Computed values

Na4YSc3Se8 (space group R-3m) was studied in r2SCAN meta-GGA, where its mean Bader charge (Na) equals 0.86 e, its mean Bader charge (Y) equals 1.96 e, its mean Bader charge (Sc) equals 1.83 e and its mean Bader charge (Se) equals -1.36 e. CaLa5Pt6 (space group Immm) was studied in r2SCAN meta-GGA, where its mean Bader charge (Ca) equals 1.38 e, its mean Bader charge (La) equals 1.53 e and its mean Bader charge (Pt) equals -1.51 e. Within r²SCAN+rVV10, BiTeSe (space group C2/m) is found to have a mean Bader charge (Bi) of 0.98 e, a mean Bader charge (Te) of -0.24 e and a mean Bader charge (Se) of -0.74 e. Within r2SCAN meta-GGA, Fe4Rh5Pt (space group P4/mmm) is found to have a mean Bader charge (Fe) of 0.70 e, a mean Bader charge (Rh) of -0.49 e and a mean Bader charge (Pt) of -0.33 e. Pu2Pt3Si5 (space group Ibam) was studied in r2SCAN meta-GGA, where its mean Bader charge (Pu) equals 1.47 e, its mean Bader charge (Pt) equals -1.76 e and its mean Bader charge (Si) equals 0.47 e. Within r²SCAN+rVV10, Ba2ZnInN (space group P21/m) is found to have a mean Bader charge (Ba) of 1.26 e, a mean Bader charge (Zn) of -0.06 e, a mean Bader charge (In) of -0.76 e and a mean Bader charge (N) of -1.70 e. Within r2SCAN meta-GGA, YCuAuSi2 (space group I-4m2) is found to have a mean Bader charge (Y) of 1.73 e, a mean Bader charge (Cu) of -0.09 e, a mean Bader charge (Au) of -1.25 e and a mean Bader charge (Si) of -0.19 e. Within r2SCAN meta-GGA, HfPdGa2 (space group Cmcm) is found to have a mean Bader charge (Hf) of 1.57 e, a mean Bader charge (Pd) of -1.17 e and a mean Bader charge (Ga) of -0.20 e. Ti6PdSb2 (space group P-62m) was studied in r2SCAN meta-GGA, where its mean Bader charge (Ti) equals 1.04 e, its mean Bader charge (Pd) equals -2.45 e and its mean Bader charge (Sb) equals -1.89 e. Within r²SCAN+rVV10, K3NdP2S8 (space group P21/c) is found to have a mean Bader charge (K) of 0.85 e, a mean Bader charge (Nd) of 1.97 e, a mean Bader charge (P) of 1.65 e and a mean Bader charge (S) of -0.98 e. Within r2SCAN meta-GGA, ScCu2Zn9 (space group P6/mmm) is found to have a mean Bader charge (Sc) of 1.36 e, a mean Bader charge (Cu) of -0.31 e and a mean Bader charge (Zn) of -0.08 e. Within r2SCAN meta-GGA, LaCo2P2 (space group P4/nmm) is found to have a mean Bader charge (La) of 1.53 e, a mean Bader charge (Co) of 0.00 e and a mean Bader charge (P) of -0.77 e. Within r2SCAN meta-GGA, TiPd6Al5 (space group Immm) is found to have a mean Bader charge (Ti) of 1.53 e, a mean Bader charge (Pd) of -1.69 e and a mean Bader charge (Al) of 1.73 e. Within r2SCAN meta-GGA, Cu2HfSn (space group P63/mmc) is found to have a mean Bader charge (Cu) of -0.64 e, a mean Bader charge (Hf) of 1.60 e and a mean Bader charge (Sn) of -0.32 e. Within r2SCAN meta-GGA, LiBS3 (space group Pnma) is found to have a mean Bader charge (Li) of 0.89 e, a mean Bader charge (B) of 1.58 e and a mean Bader charge (S) of -0.83 e. Nd2Al3Ge4 (space group Cmce) was studied in r2SCAN meta-GGA, where its mean Bader charge (Nd) equals 1.45 e, its mean Bader charge (Al) equals 1.38 e and its mean Bader charge (Ge) equals -1.76 e. Within r2SCAN meta-GGA, La5PtGa2 (space group Pbam) is found to have a mean Bader charge (La) of 1.13 e, a mean Bader charge (Pt) of -2.17 e and a mean Bader charge (Ga) of -1.75 e. Within r²SCAN+rVV10, K2SrMgCl6 (space group P21/c) is found to have a mean Bader charge (K) of 0.87 e, a mean Bader charge (Sr) of 1.62 e, a mean Bader charge (Mg) of 1.75 e and a mean Bader charge (Cl) of -0.85 e. YPt2AlSi (space group P4/nmm) was studied in r2SCAN meta-GGA, where its mean Bader charge (Y) equals 1.83 e, its mean Bader charge (Pt) equals -2.32 e, its mean Bader charge (Al) equals 1.88 e and its mean Bader charge (Si) equals 0.94 e. Sc6InAs2Se3 (space group C2/m) was studied in r2SCAN meta-GGA, where its mean Bader charge (Sc) equals 1.60 e, its mean Bader charge (In) equals -1.58 e, its mean Bader charge (As) equals -1.82 e and its mean Bader charge (Se) equals -1.47 e. MgMn5I12 (space group C2/m) was studied in r²SCAN+U+rVV10, where its mean Bader charge (Mg) equals 1.68 e, its mean Bader charge (Mn) equals 1.22 e and its mean Bader charge (I) equals -0.65 e. Within r2SCAN meta-GGA, Ni7CuZn4 (space group P-1) is found to have a mean Bader charge (Ni) of -0.14 e, a mean Bader charge (Cu) of -0.01 e and a mean Bader charge (Zn) of 0.25 e. Ca5Ni9P7 (space group P-6) was studied in r2SCAN meta-GGA, where its mean Bader charge (Ca) equals 1.38 e, its mean Bader charge (Ni) equals -0.01 e and its mean Bader charge (P) equals -0.97 e. Ac2(CN2)NI (space group Cmmm) was studied in r2SCAN meta-GGA, where its mean Bader charge (Ac) equals 2.09 e, its mean Bader charge (C) equals 1.72 e, its mean Bader charge (N) equals -1.73 e and its mean Bader charge (I) equals -0.73 e.